Computed values

nickel monosilicide in No. 62, random vacancies on the Ni sublattice, Ni-site fraction 6%, overall site fraction 3.1/100 by PBEsol => typical Ni–Ni nearest-neighbor distance 2.62 Å, typical nearest-neighbor distance from Ni to Si 2.26 Å, typical Si–Si nearest-neighbor distance 2.63 Å
a-Al3Ni, amorphized by a melt-quench cycle by PBEsol (remark: not fully relaxed; a learned potential made the glass) => typical Ni–Ni nearest-neighbor distance 2.70 Å, typical distance from Ni to its nearest Al neighbor 2.37 Å, typical Al–Al nearest-neighbor distance 2.66 Å
Ni2Al3 in P-3m1, randomly placed Ni vacancies, 6.0 per 100 lattice sites, or 15% of the Ni sites by PBEsol => typical Ni–Ni nearest-neighbor distance 2.69 Å, typical nearest-neighbor distance from Ni to Al 2.40 Å, typical Al–Al nearest-neighbor distance 2.71 Å